DFT results

At the B2GP-PLYP-D3(BJ)//ωB97X-D3(BJ) level, the gas-phase dissociative electron attachment e⁻ + Mg(SiH3)2 → Mg(SiH3) + SiH3⁻ (remark: not checked against measurements) shows a thermochemical threshold energy at 0 K of 1.19 eV. At the r2SCAN with spin–orbit coupling + Boltzmann transport with a constant mean free path level, lithium calcium germanide (LiCa2Ge3) (Pnnm, no. 58) (r2SCAN-relaxed structure, c < a < b) (remark: the same calculation in r2SCAN missed its lab check; so anisotropic that a polycrystal's value can lie far from the mean; numerically unsure, as it hardly conducts in one direction) shows an apparent carrier density from the size of the mean Hall coefficient at 295 K of 0.685 ×10²² cm⁻³. According to r2SCAN+rVV10, CaTiO3 with the perovskite structure ((110) film clamped to the lattice of SrRuO3, space group Pna21) (remark: not checked against measurements) has a strain energy relative to the stress-free cell of 55.1 meV per formula unit, a mean in-plane stress (positive if tensile) of 6.2 GPa and an imposed biaxial strain (positive if tensile) of 2.65 %. According to PBEsol, rock-salt GaN co-doped with 2.08 at.% Li and 4.17 at.% Zr (cation basis) (fully relaxed Ga45Zr2LiN48 supercell, one special quasi-random structure) (remark: not checked against measurements) has a lattice constant a of 4.243 Å. According to a collision-limit estimate on r2SCAN-D4//PBE0-D3(BJ), the gas-phase reaction GaMe2(hmds) → GaMe2 + hmds (hmds: bis(trimethylsilyl)amido) (remark: not checked against measurements) has a log10 of an upper bound on the high-pressure rate constant in s⁻¹ (200 °C) of -20.8, a log10 of an upper bound on the high-pressure rate constant in s⁻¹ (300 °C) of -13.6 and a log10 of an upper bound on the high-pressure rate constant in s⁻¹ (400 °C) of -8.5. According to harmonic transition-state theory on rev-vdW-DF2, Mo(C2H4)F4(ads) → MoF4(ads) + C2H4(ads) on Mo(110) (remark: this method missed its lab check on barriers; the saddle has no imaginary mode on a rigid slab) has a log10 of the forward rate constant in s⁻¹ (200 °C) of 5.4, a log10 of the forward rate constant in s⁻¹ (300 °C) of 6.8, a log10 of the forward rate constant in s⁻¹ (400 °C) of 7.7 and a log10 of the backward rate constant in s⁻¹ (300 °C, per site at unit coverages) of 2.0. At the r2SCAN + a Boltzmann size-effect model level, γ-TiAl ((001)-oriented single crystal, current in the (001) plane at 90° to [100], completely diffuse boundary scattering at the surfaces) (remark: not checked against measurements; its bulk resistivity comes from a calculation that missed its lab check) shows a thin-film resistivity at 295 K (5 nm thick) of 19.5 μΩ cm, a thin-film resistivity at 295 K (10 nm thick) of 16.7 μΩ cm and a thin-film resistivity at 295 K (20 nm thick) of 15.4 μΩ cm. At the transition-state theory on rev-vdW-DF2//r2SCAN+rVV10 level, RuO4 adsorbed on a full inhibitor layer of butanal (bound by butanal → C4H7O* + ½ H2; 5.6 per nm²) on clean TiN(100) (1.78 nm² supercell) (remark: not checked against measurements; each molecule is taken to wait as the bound ion; the adsorbed precursor is ionized, so this holds only at about one per cell; with estimated vibrations) shows a Arrhenius activation energy of molecular desorption (250 °C) of 0.74 eV, a log10 of the rate constant of molecular desorption in s⁻¹ (150 °C) of 6.6, a log10 of the rate constant of molecular desorption in s⁻¹ (250 °C) of 8.3 and a log10 of the rate constant of molecular desorption in s⁻¹ (350 °C) of 9.4. According to ωB97M-V//ωB97X-D3(BJ), the gas-phase dissociation AlMe2(hfac)⁺ → AlMe(hfac)⁺ + CH3 (hfac: hexafluoroacetylacetonato) (remark: not checked against measurements) has a dissociation energy at 0 K of 0.73 eV. At the r2SCAN+rVV10//rev-vdW-DF2 level, the reaction HCl* → Cl* + H* on Si-terminated tetragonal MoSi2(112) (remark: not checked against measurements) shows a reaction energy (each species adsorbed separately) of -1.94 eV. According to rev-vdW-DF2//r2SCAN+rVV10, butanethiol adsorbed on bare Cu(100) (1.01 nm² cell) (remark: this method missed its lab check on desorption) has a molecular adsorption energy (negative if bound) of -0.99 eV. At the r2SCAN+rVV10 level, the added Zr atom (originally bonded to 6 F) carrying 1 NH3 on β-ZrF4(100) with one extra ZrF4 unit (1.54 nm² surface cell) shows a Bader charge of the Zr atom of 2.83 e, a total Bader charge of the ligands of 0.14 e, an outward displacement of the Zr atom of -0.08 Å, a length of the Zr atom's shortest bond to the surface of 1.98 Å and a number of the Zr atom's remaining bonds to the surface of 4.